{"compound": "HgPbSSe", "space_group": "P3m1", "method": "HSE06@PBE", "calculated E_g (direct) [eV]": 1.221}
{"compound": "BaGa2As2", "space_group": "P21/c", "method": "GGA-PBEsol", "calculated E_g (direct) [eV]": 1.249}